Computed values

| Formula | Symmetry | System | Method | Remark | Result |
|---|---|---|---|---|---|
| clean m-HfO2(-111) | - | Si atom (bonded to N and 3 C) of intact adsorbed SiMe3(NMe2), coverage = 0.76/nm2 | r2SCAN ΔSCF on r2SCAN+rVV10 geometries | its lab check passed, but had no case like this | core-level Si 2p3/2 binding energy (from the vacuum level of the adsorbate-free surface, calibrated to one measured line) 106.24 eV |
| wurtzite AlN with Yb on 4.17% of the cation sites | - | stress-free, one quasi-random Al46Yb2N48 cell, single domain | HSE06 | the same calculation in r2SCAN+rVV10 missed its lab check | piezoelectric constant d33 6.2 pm/V; piezoelectric constant d31 -2.5 pm/V; piezoelectric constant d15 -2.9 pm/V; piezoelectric constant d33,f of a clamped film (along c) 4.56 pm/V |
| Si-terminated CoSi2(111) slab with Ni substituted at one Si site 1.5 Å below the surface | - | - | rev-vdW-DF2 | - | height of Ni above the clean surface's top atoms -1.38 Å; displacement of Ni from the lattice site 0.08 Å; distance from Ni to the nearest Co 2.31 Å; distance from Ni to the nearest Si 2.54 Å; Bader charge of Ni -0.05 e; largest displacement of a host atom 0.10 Å |
| bare TiN(100) | - | MoO2Cl2 adsorbed on a full inhibitor layer of ethanol (bound by EtOH → C2H5O* + ½ H2; 6.7 per nm²), less one molecule per cell,, 1.78 nm² cell, gas at 10 Pa | transition-state theory on optB88-vdW//r2SCAN+rVV10 | not checked against measurements; with estimated vibrations | log10 of the equilibrium fractional coverage by the intact molecule, ignoring reactions (400 °C) 0.0 |
| C vacancy near the interface of SiO2 on 4H-SiC(11-20) | - | 0.8 Å into the 4H-SiC from interface 2, at a site bonded to 1 O + 3 Si | TASK | one site in one model; a metastable level in HSE06; the defect moves or rebonds away from this site; the same calculation in HSE06 missed its lab check | transition level above valence band of 4H-SiC (+2/+1) 1.94 eV |
| Zn–acac bond cleavage (Zn(acac)* → Zn* + acac*) on the Ir(111) facet | - | acac: acetylacetonate | r2SCAN+rVV10//rev-vdW-DF2 | the same calculation in rev-vdW-DF2 missed its lab check | activation barrier from the adsorbed reactant 0.76 eV |
| bare Si(100), with buckled dimers (p(2×2)) | - | GeH4 adsorbed, 1.18 nm² cell | HSE06-D3(BJ)//r2SCAN+rVV10 | not checked against measurements | molecular adsorption energy (negative if bound) -0.60 eV |
| cubic Al (aluminum) | Fm-3m, #225 | brittle cleavage parallel to the (111) crystallographic plane, interlayer spacing 2.30 Å at the cleavage plane | r²SCAN | - | traction (at a rigid opening of 0.15 Å) 8.01 GPa; traction (at a rigid opening of 0.3 Å) 12.1 GPa; traction (at a rigid opening of 0.45 Å) 13.6 GPa; traction (at a rigid opening of 0.49 Å) 13.7 GPa; traction (at a rigid opening of 0.6 Å) 13.3 GPa; traction (at a rigid opening of 0.8 Å) 11.5 GPa |